Relaxed structures from a DFT study of the etch step (*O)SiF2(CH3) + HF(g) + NH3(g) → *OH + NH3(g) + SiF3(CH3)(g) (HF breaking the last Si-O back bond, with NH3 as the proton's relay) on α-cristobalite SiO2(101) with 4.9 single silanols per nm²

They can include metastable forms, forms that only their symmetry keeps from distorting, and reference structures, such as a clean host or a free molecule. Many lattices were held, and may come from another functional. Learned potentials proposed many of the starting structures, and made any amorphous part.

A slab (1 C, 2 F, 18 H, 64 O and 33 Si atoms), relaxed in r2SCAN+rVV10 with the first 40 atoms held:
118
Lattice="12.8567 0 0 -2.0524 12.6918 0 0 0 25" pbc="T T F"
H 7.08 2.814 6
H 3.353 5.987 6
H -0.375 9.16 6
H 8.755 12.333 6
H 1.73 0.184 6.474
H 10.859 3.357 6.474
H 7.132 6.53 6.474
H 3.405 9.703 6.474
O 5.86 1.102 7.332
O 2.133 4.275 7.332
O 11.262 7.448 7.332
O 7.535 10.621 7.332
Si 6.589 2.542 7.355
Si 2.862 5.715 7.355
Si -0.866 8.888 7.355
Si 8.264 12.061 7.355
Si 2.254 0.295 7.843
O 9.267 0.518 7.774
Si 11.383 3.467 7.843
O 5.539 3.691 7.774
Si 7.656 6.64 7.843
O 1.812 6.864 7.774
Si 3.929 9.813 7.843
O 10.941 10.037 7.774
O 0 2.816 7.898
O 9.129 5.989 7.898
O 5.402 9.162 7.898
O 1.675 12.335 7.898
Si 5.232 0.017 8.345
O 2.383 1.84 8.29
Si 1.505 3.19 8.345
O 11.512 5.013 8.29
Si 10.634 6.363 8.345
O 7.785 8.186 8.29
Si 6.907 9.536 8.345
O 4.058 11.358 8.29
O 7.806 2.577 8.414
O 4.078 5.75 8.414
O 0.351 8.923 8.414
O 9.481 12.096 8.414
Si 9.109 1.722 8.849
Si 10.776 11.238 8.85
O 10.409 2.679 8.865
Si 5.378 4.89 8.853
O 6.68 5.847 8.866
Si 1.651 8.067 8.858
O 2.955 9.02 8.866
O -0.773 12.189 8.867
O 5.265 0.632 9.838
O 1.532 3.834 9.822
O 10.662 7.011 9.821
O 6.914 10.166 9.831
O 8.936 1.153 10.35
O 5.186 4.291 10.342
O 10.53 10.667 10.34
O 1.458 7.52 10.369
O 0.102 2.142 11.228
O 9.172 5.353 11.205
O 1.737 11.667 11.249
Si 4.59 0.384 11.279
Si 0.866 3.572 11.263
Si 9.976 6.759 11.253
O 5.453 8.532 11.285
Si 6.253 9.94 11.283
O 3.577 1.601 11.598
O -0.168 4.767 11.599
O 8.961 7.968 11.59
O 5.259 11.171 11.613
Si 9.417 1.391 11.878
Si 5.657 4.511 11.878
Si 1.916 7.702 11.915
Si 11.042 10.85 11.864
O -0.347 10.206 12.013
O 10.879 0.766 12.146
O 7.134 3.91 12.13
O 9.539 2.958 12.244
O 5.765 6.082 12.221
O 3.387 7.091 12.154
O -1.67 12.409 12.265
O 5.736 0.395 12.427
Si 12.435 1.114 12.376
O 2.027 3.598 12.389
Si 8.675 4.318 12.357
O 11.129 6.755 12.388
Si 4.937 7.458 12.395
O 2.016 9.259 12.354
O 7.425 9.959 12.398
Si 1.168 10.634 12.368
Si 3.343 2.723 12.745
Si -0.407 5.891 12.744
Si 8.735 9.08 12.747
O 8.345 0.638 12.823
O 4.614 3.722 12.833
O 0.861 6.89 12.838
O 10.012 10.07 12.841
Si 5.057 12.296 12.757
O -0.178 1.805 13.833
O 8.901 5.023 13.811
O 1.271 11.403 13.796
O 5.162 8.063 13.885
H 6.086 8.184 14.148
H 0.734 1.773 14.159
O 2.988 1.988 14.155
H 9.805 4.971 14.157
O -0.763 5.165 14.159
O 8.386 8.348 14.161
O 4.931 11.566 14.186
H 3.32 1.088 14.272
H -0.397 4.285 14.311
H 8.704 7.444 14.281
H 1.765 10.997 14.522
Si 4.595 11.29 15.727
F 3.08 10.768 15.795
H 5.425 9.074 16.252
H 6.741 10.26 16.27
C 5.697 10.09 16.546
F 4.573 12.674 16.495
H 5.61 10.169 17.632

A slab (1 C, 2 F, 18 H, 64 O and 33 Si atoms), relaxed in r2SCAN+rVV10 with the first 40 atoms held:
118
Lattice="12.8567 0 0 -2.0524 12.6918 0 0 0 27.5" pbc="T T F"
H 7.08 2.814 6
H 3.353 5.987 6
H -0.375 9.16 6
H 8.755 12.333 6
H 1.73 0.184 6.474
H 10.859 3.357 6.474
H 7.132 6.53 6.474
H 3.405 9.703 6.474
O 5.86 1.102 7.332
O 2.133 4.275 7.332
O 11.262 7.448 7.332
O 7.535 10.621 7.332
Si 6.589 2.542 7.355
Si 2.862 5.715 7.355
Si -0.866 8.888 7.355
Si 8.264 12.061 7.355
Si 2.254 0.295 7.843
O 9.267 0.518 7.773
Si 11.383 3.467 7.843
O 5.539 3.691 7.773
Si 7.656 6.64 7.843
O 1.812 6.864 7.773
Si 3.929 9.813 7.843
O 10.941 10.037 7.773
O 0 2.816 7.898
O 9.129 5.989 7.898
O 5.402 9.162 7.898
O 1.675 12.335 7.898
Si 5.232 0.017 8.345
O 2.383 1.84 8.29
Si 1.505 3.19 8.345
O 11.512 5.013 8.29
Si 10.634 6.363 8.345
O 7.785 8.186 8.29
Si 6.907 9.536 8.345
O 4.058 11.358 8.29
O 7.806 2.577 8.414
O 4.078 5.75 8.414
O 0.351 8.923 8.414
O 9.481 12.096 8.414
Si 9.108 1.722 8.849
O 10.409 2.678 8.864
Si 5.378 4.89 8.853
O 6.679 5.848 8.866
Si 1.651 8.067 8.858
O 2.956 9.021 8.866
Si 10.776 11.238 8.85
O -0.773 12.188 8.868
O 5.263 0.635 9.836
O 1.533 3.834 9.822
O 10.664 7.013 9.82
O 6.913 10.166 9.831
O 5.184 4.29 10.341
O 10.532 10.666 10.341
O 8.935 1.152 10.35
O 1.459 7.522 10.37
O 0.104 2.145 11.232
O 9.175 5.356 11.206
Si 4.59 0.387 11.278
Si 0.869 3.574 11.264
Si 9.978 6.762 11.253
O 5.454 8.534 11.288
Si 6.255 9.942 11.284
O 1.738 11.669 11.251
O 3.575 1.602 11.597
O -0.164 4.77 11.599
O 8.965 7.972 11.591
O 5.261 11.173 11.615
Si 9.419 1.392 11.877
Si 5.658 4.511 11.876
Si 1.917 7.704 11.916
Si 11.044 10.851 11.865
O -0.344 10.208 12.018
O 10.88 0.766 12.146
O 7.137 3.911 12.127
O 9.541 2.96 12.242
O 5.766 6.082 12.22
O 3.389 7.093 12.155
O -1.668 12.411 12.262
O 5.74 0.402 12.421
Si 12.436 1.114 12.377
O 2.031 3.601 12.39
Si 8.677 4.319 12.355
O 11.132 6.758 12.387
Si 4.94 7.458 12.396
O 2.018 9.261 12.355
O 7.428 9.962 12.398
Si 1.171 10.636 12.369
Si 3.345 2.724 12.746
Si -0.405 5.893 12.745
Si 8.737 9.083 12.749
O 8.348 0.64 12.825
O 4.617 3.721 12.833
O 0.862 6.893 12.84
O 10.014 10.073 12.844
Si 5.057 12.301 12.755
O -0.178 1.802 13.836
O 8.902 5.023 13.811
O 1.28 11.408 13.797
O 5.168 8.06 13.887
H 6.093 8.176 14.149
H 0.736 1.774 14.16
O 2.992 1.987 14.156
H 9.805 4.969 14.158
O -0.764 5.168 14.159
O 8.386 8.351 14.162
O 4.92 11.575 14.186
H 3.317 1.084 14.267
H -0.394 4.291 14.316
H 8.706 7.448 14.283
H 1.765 10.996 14.524
Si 4.604 11.299 15.73
F 3.091 10.775 15.82
H 5.448 9.084 16.235
H 6.76 10.275 16.237
C 5.721 10.1 16.528
F 4.589 12.683 16.498
H 5.652 10.173 17.616

A slab (1 C, 3 F, 22 H, 1 N, 64 O and 33 Si atoms), relaxed in r2SCAN+rVV10 with the first 40 atoms held:
124
Lattice="12.8567 0 0 -2.0524 12.6918 0 0 0 27.5" pbc="T T F"
H 7.08 2.814 6
H 3.353 5.987 6
H -0.375 9.16 6
H 8.755 12.333 6
H 1.73 0.184 6.474
H 10.859 3.357 6.474
H 7.132 6.53 6.474
H 3.405 9.703 6.474
O 5.86 1.102 7.332
O 2.133 4.275 7.332
O 11.262 7.448 7.332
O 7.535 10.621 7.332
Si 6.589 2.542 7.355
Si 2.862 5.715 7.355
Si -0.866 8.888 7.355
Si 8.264 12.061 7.355
Si 2.254 0.295 7.843
O 9.267 0.518 7.773
Si 11.383 3.467 7.843
O 5.539 3.691 7.773
Si 7.656 6.64 7.843
O 1.812 6.864 7.773
Si 3.929 9.813 7.843
O 10.941 10.037 7.773
O 0 2.816 7.898
O 9.129 5.989 7.898
O 5.402 9.162 7.898
O 1.675 12.335 7.898
Si 5.232 0.017 8.345
O 2.383 1.84 8.29
Si 1.505 3.19 8.345
O 11.512 5.013 8.29
Si 10.634 6.363 8.345
O 7.785 8.186 8.29
Si 6.907 9.536 8.345
O 4.058 11.358 8.29
O 7.806 2.577 8.414
O 4.078 5.75 8.414
O 0.351 8.923 8.414
O 9.481 12.096 8.414
Si 10.778 11.238 8.841
Si 9.109 1.719 8.853
O 10.408 2.678 8.865
Si 5.379 4.893 8.855
O 6.681 5.85 8.866
Si 1.647 8.065 8.852
O 2.955 9.017 8.867
O -0.773 12.19 8.869
O 5.242 0.639 9.832
O 1.547 3.826 9.827
O 10.653 7.011 9.825
O 6.926 10.174 9.828
O 1.421 7.493 10.345
O 10.539 10.637 10.319
O 8.96 1.129 10.353
O 5.201 4.324 10.357
O 0.155 2.119 11.242
O 9.293 5.28 11.239
Si 4.667 0.388 11.318
Si 0.919 3.547 11.283
Si 10.045 6.71 11.283
O 5.54 8.491 11.278
Si 6.306 9.915 11.292
O 1.879 11.64 11.368
O -0.122 4.725 11.647
O 3.632 1.571 11.69
O 8.994 7.876 11.689
O 5.293 11.1 11.692
Si -1.716 10.814 11.807
Si 9.481 1.317 11.877
Si 5.72 4.509 11.883
Si 1.969 7.647 11.861
O -0.261 10.132 11.894
O 3.447 7.009 11.969
O 10.956 0.691 12.121
O 7.196 3.886 12.074
O -1.559 12.37 12.199
O 9.584 2.877 12.272
O 5.839 6.07 12.293
O 2.107 9.193 12.313
O 5.887 0.459 12.373
Si 12.515 1.051 12.357
O 2.082 3.561 12.404
Si 8.737 4.25 12.369
O 11.227 6.753 12.38
Si 4.961 7.42 12.356
O 7.521 9.938 12.372
Si 1.224 10.555 12.384
Si 3.414 2.731 12.805
O 4.691 3.722 12.847
Si -0.33 5.875 12.77
O 0.967 6.837 12.841
Si 8.841 9.077 12.75
O 10.107 10.075 12.816
Si 5.1 12.254 12.826
O 8.485 0.504 12.854
O 8.897 4.932 13.836
O -0.124 1.66 13.851
O 5.127 8.015 13.858
O 1.114 11.12 13.887
H 4.614 8.792 14.108
H 0.783 1.632 14.191
H 9.796 4.989 14.188
O -0.711 5.21 14.205
O 3.07 2.105 14.261
O 8.647 8.555 14.288
O 4.929 11.576 14.269
H 1.776 11.724 14.255
H 8.202 7.708 14.411
H 8.057 11.727 14.439
H -0.238 4.415 14.473
H 3.741 1.58 14.718
H 6.483 11.221 14.739
F 5.035 0.109 15.001
H 7.84 10.182 15.04
N 7.495 11.153 15.069
H 3.108 9.764 15.427
Si 4.105 11.962 15.901
H 7.524 11.547 16.007
H 4.718 9.566 16.126
C 3.794 10.151 16.189
F 5.548 12.595 16.332
H 3.343 9.969 17.165
F 3.402 12.529 17.268

A slab (1 C, 3 F, 22 H, 1 N, 64 O and 33 Si atoms), relaxed in r2SCAN+rVV10 with the first 40 atoms held:
124
Lattice="12.8567 0 0 -2.0524 12.6918 0 0 0 27.5" pbc="T T F"
H 7.08 2.814 6
H 3.353 5.987 6
H -0.375 9.16 6
H 8.755 12.333 6
H 1.73 0.184 6.474
H 10.859 3.357 6.474
H 7.132 6.53 6.474
H 3.405 9.703 6.474
O 5.86 1.102 7.332
O 2.133 4.275 7.332
O 11.262 7.448 7.332
O 7.535 10.621 7.332
Si 6.589 2.542 7.355
Si 2.862 5.715 7.355
Si -0.866 8.888 7.355
Si 8.264 12.061 7.355
Si 2.254 0.295 7.843
O 9.267 0.518 7.773
Si 11.383 3.467 7.843
O 5.539 3.691 7.773
Si 7.656 6.64 7.843
O 1.812 6.864 7.773
Si 3.929 9.813 7.843
O 10.941 10.037 7.773
O 0 2.816 7.898
O 9.129 5.989 7.898
O 5.402 9.162 7.898
O 1.675 12.335 7.898
Si 5.232 0.017 8.345
O 2.383 1.84 8.29
Si 1.505 3.19 8.345
O 11.512 5.013 8.29
Si 10.634 6.363 8.345
O 7.785 8.186 8.29
Si 6.907 9.536 8.345
O 4.058 11.358 8.29
O 7.806 2.577 8.414
O 4.078 5.75 8.414
O 0.351 8.923 8.414
O 9.481 12.096 8.414
Si 10.777 11.238 8.846
Si 9.108 1.72 8.852
O 10.409 2.677 8.865
Si 5.378 4.896 8.856
O 6.683 5.847 8.865
Si 1.645 8.064 8.85
O 2.953 9.016 8.867
O -0.773 12.19 8.867
O 1.539 3.822 9.827
O 10.649 7.011 9.823
O 6.964 10.159 9.827
O 5.261 0.616 9.853
O 1.399 7.485 10.337
O 10.544 10.651 10.33
O 8.935 1.141 10.351
O 5.187 4.354 10.367
O 0.092 2.131 11.225
O 9.243 5.316 11.24
O 5.471 8.513 11.239
Si 4.617 0.353 11.31
Si 0.876 3.548 11.267
Si 10.009 6.742 11.276
Si 6.285 9.914 11.263
O 1.751 11.644 11.276
O -0.148 4.744 11.616
O 8.974 7.927 11.649
O 5.285 11.143 11.559
O 3.633 1.581 11.678
Si 11.069 10.84 11.847
Si 9.415 1.345 11.884
Si 5.676 4.556 11.902
Si 1.926 7.652 11.857
O 3.401 7.018 11.982
O -0.338 10.153 12.007
O 10.887 0.724 12.142
O 7.148 3.933 12.11
O -1.627 12.402 12.228
O 9.525 2.908 12.272
O 5.776 6.111 12.336
O 2.053 9.21 12.278
Si 12.444 1.084 12.361
O 2.034 3.544 12.395
Si 8.696 4.29 12.378
O 11.186 6.761 12.382
Si 4.907 7.474 12.356
O 7.432 9.904 12.405
Si 1.18 10.572 12.356
O 5.746 0.29 12.477
O 8.365 0.563 12.831
Si 3.381 2.74 12.785
O 4.641 3.749 12.848
Si -0.371 5.877 12.755
O 0.916 6.854 12.839
Si 8.776 9.075 12.774
O 10.013 10.112 12.83
Si 5.082 12.194 12.783
O -0.182 1.744 13.835
O 8.87 4.973 13.844
O 5.039 8.14 13.832
H 4.867 9.089 13.92
O 1.217 11.193 13.852
H 1.947 11.771 14.101
H 0.72 1.689 14.182
O 3.035 2.109 14.242
H 9.776 5.052 14.177
O -0.733 5.17 14.176
O 4.969 11.395 14.18
H -0.369 4.292 14.341
H 8.222 7.584 14.345
O 8.639 8.45 14.267
H 3.713 1.624 14.726
H 5.877 11.266 14.681
H 7.924 11.704 14.876
H 7.658 10.158 15.335
N 7.274 11.1 15.373
F 4.882 0.139 15.529
H 2.713 9.916 15.519
H 4.278 9.665 16.299
H 7.261 11.405 16.341
C 3.296 10.125 16.419
Si 3.446 11.922 16.695
F 4.92 12.431 16.944
H 2.793 9.657 17.268
F 2.626 12.367 17.972

A slab (1 C, 3 F, 22 H, 1 N, 64 O and 33 Si atoms), relaxed in r2SCAN+rVV10 with the first 40 atoms held:
124
Lattice="12.8567 0 0 -2.0524 12.6918 0 0 0 27.5" pbc="T T F"
H 7.08 2.814 6
H 3.353 5.987 6
H -0.375 9.16 6
H 8.755 12.333 6
H 1.73 0.184 6.474
H 10.859 3.357 6.474
H 7.132 6.53 6.474
H 3.405 9.703 6.474
O 5.86 1.102 7.332
O 2.133 4.275 7.332
O 11.262 7.448 7.332
O 7.535 10.621 7.332
Si 6.589 2.542 7.355
Si 2.862 5.715 7.355
Si -0.866 8.888 7.355
Si 8.264 12.061 7.355
Si 2.254 0.295 7.843
O 9.267 0.518 7.773
Si 11.383 3.467 7.843
O 5.539 3.691 7.773
Si 7.656 6.64 7.843
O 1.812 6.864 7.773
Si 3.929 9.813 7.843
O 10.941 10.037 7.773
O 0 2.816 7.898
O 9.129 5.989 7.898
O 5.402 9.162 7.898
O 1.675 12.335 7.898
Si 5.232 0.017 8.345
O 2.383 1.84 8.29
Si 1.505 3.19 8.345
O 11.512 5.013 8.29
Si 10.634 6.363 8.345
O 7.785 8.186 8.29
Si 6.907 9.536 8.345
O 4.058 11.358 8.29
O 7.806 2.577 8.414
O 4.078 5.75 8.414
O 0.351 8.923 8.414
O 9.481 12.096 8.414
Si 9.108 1.721 8.843
Si 10.776 11.236 8.844
O 10.408 2.677 8.866
Si 5.376 4.888 8.853
O 6.68 5.844 8.867
Si 1.654 8.069 8.858
O 2.957 9.024 8.865
O -0.775 12.191 8.867
O 5.288 0.651 9.829
O 1.529 3.827 9.828
O 10.62 6.998 9.833
O 6.924 10.187 9.817
O 8.942 1.114 10.332
O 5.166 4.276 10.333
O 10.541 10.633 10.32
O 1.489 7.537 10.378
O 1.794 11.662 11.218
Si 4.628 0.385 11.272
O 0.087 2.204 11.297
Si 0.891 3.61 11.288
O 9.223 5.372 11.344
Si 10.003 6.789 11.313
O 5.579 8.502 11.304
Si 6.319 9.941 11.288
O 3.599 1.583 11.608
O -0.101 4.829 11.636
O 5.269 11.13 11.625
O 8.998 7.994 11.693
Si 9.452 1.36 11.843
Si 11.1 10.85 11.82
Si 5.692 4.465 11.856
Si 1.997 7.73 11.91
O 7.162 3.824 12.034
O -0.29 10.195 11.951
O 10.907 0.712 12.13
O 3.472 7.119 12.12
O -1.584 12.427 12.138
O 9.578 2.92 12.199
O 5.824 6.03 12.207
Si 1.21 10.64 12.337
O 5.781 0.39 12.417
Si 12.464 1.079 12.356
O 2.07 3.602 12.397
Si 8.678 4.257 12.39
O 11.212 6.821 12.387
Si 5.033 7.425 12.393
O 2.092 9.288 12.355
O 7.512 10.047 12.364
Si 5.086 12.269 12.75
O 8.403 0.592 12.819
Si 3.375 2.71 12.752
O 4.659 3.689 12.837
Si -0.333 5.967 12.771
Si 8.797 9.154 12.812
O 0.96 6.934 12.86
O 10.085 10.143 12.852
O 1.246 11.442 13.753
O -0.188 1.605 13.891
O 8.739 4.777 13.917
O 5.254 7.999 13.893
H 0.737 1.666 14.18
O 3.003 1.974 14.16
O -0.685 5.299 14.209
H 6.173 8.046 14.198
O 8.494 8.485 14.244
O 4.977 11.571 14.2
H 3.321 1.066 14.264
H 9.57 5.123 14.262
H 9.673 0.097 14.47
H 1.778 11.138 14.497
H -0.107 4.612 14.55
H 8.489 9.137 14.991
H 11.147 0.471 15.084
N 10.255 0.029 15.303
H 8.322 11.448 15.676
Si 4.632 11.455 15.764
F 3.042 11.625 15.891
H 9.797 0.577 16.026
F 8.372 10.396 15.994
H 4.722 9.054 16.071
F 7.295 0.043 16.483
H 6.259 9.832 16.51
C 5.17 9.919 16.565
H 4.875 9.919 17.618

A slab (1 C, 3 F, 22 H, 1 N, 64 O and 33 Si atoms), relaxed in r2SCAN+rVV10 with the first 40 atoms held:
124
Lattice="12.8567 0 0 -2.0524 12.6918 0 0 0 27.5" pbc="T T F"
H 7.08 2.814 6
H 3.353 5.987 6
H -0.375 9.16 6
H 8.755 12.333 6
H 1.73 0.184 6.474
H 10.859 3.357 6.474
H 7.132 6.53 6.474
H 3.405 9.703 6.474
O 5.86 1.102 7.332
O 2.133 4.275 7.332
O 11.262 7.448 7.332
O 7.535 10.621 7.332
Si 6.589 2.542 7.355
Si 2.862 5.715 7.355
Si -0.866 8.888 7.355
Si 8.264 12.061 7.355
Si 2.254 0.295 7.843
O 9.267 0.518 7.773
Si 11.383 3.467 7.843
O 5.539 3.691 7.773
Si 7.656 6.64 7.843
O 1.812 6.864 7.773
Si 3.929 9.813 7.843
O 10.941 10.037 7.773
O 0 2.816 7.898
O 9.129 5.989 7.898
O 5.402 9.162 7.898
O 1.675 12.335 7.898
Si 5.232 0.017 8.345
O 2.383 1.84 8.29
Si 1.505 3.19 8.345
O 11.512 5.013 8.29
Si 10.634 6.363 8.345
O 7.785 8.186 8.29
Si 6.907 9.536 8.345
O 4.058 11.358 8.29
O 7.806 2.577 8.414
O 4.078 5.75 8.414
O 0.351 8.923 8.414
O 9.481 12.096 8.414
Si 9.109 1.72 8.842
Si 10.776 11.235 8.844
O 10.408 2.678 8.866
Si 5.378 4.89 8.852
O 6.68 5.846 8.865
Si 1.653 8.066 8.853
O 2.953 9.025 8.866
O -0.776 12.191 8.867
O 5.261 0.66 9.826
O 1.542 3.829 9.827
O 10.632 7.002 9.831
O 6.907 10.197 9.817
O 8.952 1.109 10.331
O 5.186 4.288 10.338
O 10.544 10.623 10.317
O 1.487 7.489 10.353
Si 4.628 0.426 11.287
O 0.122 2.199 11.3
Si 0.911 3.613 11.291
O 9.25 5.378 11.349
Si 10.028 6.795 11.315
O 5.593 8.52 11.324
Si 6.333 9.956 11.303
O 1.793 11.705 11.282
O 3.615 1.63 11.643
O -0.094 4.824 11.633
O 9.026 7.999 11.697
O 5.286 11.136 11.686
Si 9.488 1.359 11.833
Si -1.726 10.833 11.808
Si 5.731 4.492 11.853
Si 2.025 7.694 11.87
O -0.264 10.165 11.92
O 7.194 3.831 12.032
O 10.942 0.707 12.11
O 3.499 7.075 12.067
O -1.547 12.412 12.115
O 9.615 2.922 12.178
O 5.88 6.056 12.203
Si 12.502 1.062 12.344
O 2.135 9.26 12.258
Si 1.238 10.6 12.328
O 5.821 0.462 12.386
O 2.081 3.623 12.411
Si 8.713 4.254 12.385
O 11.239 6.825 12.388
Si 5.042 7.425 12.393
O 7.548 10.063 12.356
O 8.445 0.604 12.827
Si 3.404 2.768 12.781
O 4.693 3.74 12.845
Si -0.308 5.966 12.767
Si 8.822 9.16 12.813
Si 5.097 12.32 12.761
O 0.993 6.923 12.85
O 10.119 10.142 12.857
O 1.32 11.28 13.799
O -0.148 1.561 13.888
O 8.785 4.753 13.921
O 5.193 7.991 13.902
H 0.775 1.609 14.181
O 3.047 2.098 14.219
O -0.655 5.303 14.21
O 8.515 8.489 14.241
H 9.621 5.094 14.258
H 6.093 8.052 14.251
O 4.931 11.725 14.258
H 9.706 0.081 14.451
H 1.599 10.729 14.539
H 3.663 1.456 14.596
H -0.039 4.661 14.573
H 11.249 0.289 14.966
H 8.407 9.128 14.988
N 8.271 12.663 15.254
F 5.191 0.37 15.589
Si 4.128 11.808 15.646
H 8.212 11.366 15.686
F 3.163 10.547 15.769
H 10.001 0.617 15.969
F 8.099 10.352 16.025
H 6.023 11.174 17.032
C 5.221 11.915 17.101
H 7.724 0.217 17.166
H 4.66 11.745 18.023

A slab (1 C, 3 F, 22 H, 1 N, 64 O and 33 Si atoms), relaxed in r2SCAN+rVV10 with the first 40 atoms held:
124
Lattice="12.8567 0 0 -2.0524 12.6918 0 0 0 27.5" pbc="T T F"
H 7.08 2.814 6
H 3.353 5.987 6
H -0.375 9.16 6
H 8.755 12.333 6
H 1.73 0.184 6.474
H 10.859 3.357 6.474
H 7.132 6.53 6.474
H 3.405 9.703 6.474
O 5.86 1.102 7.332
O 2.133 4.275 7.332
O 11.262 7.448 7.332
O 7.535 10.621 7.332
Si 6.589 2.542 7.355
Si 2.862 5.715 7.355
Si -0.866 8.888 7.355
Si 8.264 12.061 7.355
Si 2.254 0.295 7.843
O 9.267 0.518 7.773
Si 11.383 3.467 7.843
O 5.539 3.691 7.773
Si 7.656 6.64 7.843
O 1.812 6.864 7.773
Si 3.929 9.813 7.843
O 10.941 10.037 7.773
O 0 2.816 7.898
O 9.129 5.989 7.898
O 5.402 9.162 7.898
O 1.675 12.335 7.898
Si 5.232 0.017 8.345
O 2.383 1.84 8.29
Si 1.505 3.19 8.345
O 11.512 5.013 8.29
Si 10.634 6.363 8.345
O 7.785 8.186 8.29
Si 6.907 9.536 8.345
O 4.058 11.358 8.29
O 7.806 2.577 8.414
O 4.078 5.75 8.414
O 0.351 8.923 8.414
O 9.481 12.096 8.414
Si 9.108 1.721 8.846
O 10.408 2.679 8.864
Si 5.379 4.89 8.854
O 6.68 5.848 8.865
Si 1.651 8.068 8.857
O 2.956 9.02 8.866
Si 10.777 11.237 8.852
O -0.775 12.192 8.866
O 5.257 0.644 9.831
O 1.526 3.835 9.823
O 10.649 7.013 9.822
O 6.917 10.171 9.825
O 8.938 1.139 10.342
O 5.196 4.288 10.344
O 10.555 10.657 10.342
O 1.454 7.528 10.369
O 9.164 5.383 11.241
Si 4.59 0.401 11.277
O 0.081 2.175 11.251
Si 0.861 3.596 11.268
Si 9.967 6.791 11.263
O 5.456 8.554 11.297
Si 6.256 9.963 11.281
O 1.741 11.682 11.261
O 3.57 1.618 11.591
O -0.159 4.803 11.602
O 8.967 8.005 11.611
O 5.267 11.204 11.583
Si 9.41 1.386 11.869
Si 5.662 4.52 11.88
Si 1.931 7.72 11.909
Si 11.059 10.857 11.868
O 3.396 7.091 12.131
O -0.327 10.226 12.052
O 10.871 0.766 12.158
O 9.543 2.959 12.219
O 7.136 3.917 12.155
O 5.773 6.093 12.209
O -1.655 12.429 12.229
O 2.043 9.275 12.344
O 5.742 0.428 12.412
Si 12.429 1.112 12.368
O 2.022 3.614 12.395
Si 8.681 4.318 12.368
O 11.13 6.784 12.391
Si 4.943 7.468 12.393
O 7.428 9.994 12.389
Si 1.193 10.649 12.39
Si 3.341 2.736 12.741
Si -0.4 5.932 12.74
Si 5.052 12.306 12.749
O 8.327 0.67 12.825
O 4.61 3.735 12.834
O 0.873 6.921 12.842
Si 8.733 9.126 12.768
O 10.024 10.098 12.849
O 1.302 11.407 13.824
O -0.184 1.767 13.851
O 8.931 4.954 13.852
O 5.131 8.051 13.892
O 2.973 1.999 14.15
H 9.86 4.989 14.129
O 4.867 11.547 14.146
H 0.739 1.756 14.155
O -0.769 5.218 14.162
H 6.037 8.235 14.18
O 8.371 8.399 14.179
H 3.324 1.109 14.283
H 8.739 7.523 14.34
H -0.259 4.44 14.409
H 1.913 11.111 14.513
H 10.896 1.791 15.02
H 9.271 2.08 15.023
F 7.535 11.764 15.182
H 9.756 0.061 15.285
N 10.011 1.536 15.453
Si 4.772 11.406 15.743
F 3.181 11.298 16
H 6.584 9.842 16.156
H 4.986 9.052 16.266
F 7.207 0.092 16.431
H 10.049 1.794 16.432
C 5.557 9.95 16.507
H 5.574 10.065 17.594

A slab (1 C, 3 F, 22 H, 1 N, 64 O and 33 Si atoms), relaxed in r2SCAN+rVV10 with the first 40 atoms held:
124
Lattice="12.8567 0 0 -2.0524 12.6918 0 0 0 27.5" pbc="T T F"
H 7.08 2.814 6
H 3.353 5.987 6
H -0.375 9.16 6
H 8.755 12.333 6
H 1.73 0.184 6.474
H 10.859 3.357 6.474
H 7.132 6.53 6.474
H 3.405 9.703 6.474
O 5.86 1.102 7.332
O 2.133 4.275 7.332
O 11.262 7.448 7.332
O 7.535 10.621 7.332
Si 6.589 2.542 7.355
Si 2.862 5.715 7.355
Si -0.866 8.888 7.355
Si 8.264 12.061 7.355
Si 2.254 0.295 7.843
O 9.267 0.518 7.773
Si 11.383 3.467 7.843
O 5.539 3.691 7.773
Si 7.656 6.64 7.843
O 1.812 6.864 7.773
Si 3.929 9.813 7.843
O 10.941 10.037 7.773
O 0 2.816 7.898
O 9.129 5.989 7.898
O 5.402 9.162 7.898
O 1.675 12.335 7.898
Si 5.232 0.017 8.345
O 2.383 1.84 8.29
Si 1.505 3.19 8.345
O 11.512 5.013 8.29
Si 10.634 6.363 8.345
O 7.785 8.186 8.29
Si 6.907 9.536 8.345
O 4.058 11.358 8.29
O 7.806 2.577 8.414
O 4.078 5.75 8.414
O 0.351 8.923 8.414
O 9.481 12.096 8.414
Si 10.778 11.238 8.839
Si 9.108 1.719 8.851
O 10.408 2.677 8.867
Si 5.379 4.893 8.856
O 6.681 5.85 8.866
Si 1.65 8.066 8.853
O 2.955 9.02 8.868
O -0.774 12.191 8.87
O 5.236 0.649 9.825
O 1.552 3.817 9.834
O 10.637 7.01 9.828
O 6.921 10.193 9.818
O 8.959 1.119 10.349
O 1.448 7.493 10.349
O 10.542 10.625 10.311
O 5.202 4.323 10.357
Si 4.674 0.421 11.317
O 0.152 2.148 11.287
Si 0.932 3.568 11.3
O 9.299 5.295 11.276
Si 10.044 6.728 11.301
O 5.563 8.499 11.28
Si 6.314 9.929 11.284
O 1.903 11.671 11.411
O -0.094 4.763 11.649
O 3.639 1.604 11.678
O 9 7.897 11.723
O 5.278 11.097 11.69
Si -1.69 10.812 11.789
Si 9.499 1.314 11.863
Si 5.73 4.508 11.881
Si 2 7.67 11.863
O -0.234 10.139 11.868
O 3.475 7.029 11.998
O 10.968 0.679 12.11
O 7.201 3.871 12.062
O -1.532 12.375 12.153
O 5.929 0.529 12.333
O 9.591 2.87 12.257
O 5.863 6.069 12.284
O 2.141 9.219 12.295
O 7.538 9.985 12.349
Si 12.527 1.038 12.359
O 2.088 3.576 12.43
Si 8.737 4.241 12.383
O 11.243 6.779 12.379
Si 4.998 7.425 12.362
Si 1.239 10.566 12.403
Si 3.425 2.741 12.818
Si -0.308 5.914 12.771
O 0.989 6.874 12.847
Si 8.848 9.12 12.762
O 10.137 10.09 12.815
Si 5.102 12.279 12.787
O 8.524 0.473 12.853
O 4.694 3.742 12.853
O -0.137 1.566 13.889
O 8.873 4.874 13.866
O 5.212 8.021 13.862
O 1.094 11.093 13.909
H 4.789 8.857 14.089
H 7.776 11.926 14.069
H 0.779 1.587 14.208
H 9.765 4.995 14.218
O -0.681 5.258 14.212
O 4.863 11.622 14.229
O 3.105 2.08 14.26
O 8.641 8.68 14.321
H 1.762 11.671 14.331
H 7.9 8.091 14.508
H 3.767 1.48 14.649
H -0.119 4.555 14.55
F 4.869 0.028 15.033
H 8.328 10.614 14.955
N 8.019 11.595 15.008
H 8.767 12.179 15.376
H 7.144 11.654 15.617
Si 4.319 12.109 15.738
F 6.717 0.934 16.145
H 2.462 10.569 16.354
F 5.858 11.623 16.421
C 3.399 10.901 16.803
H 4.011 10.034 17.058
H 3.145 11.398 17.746
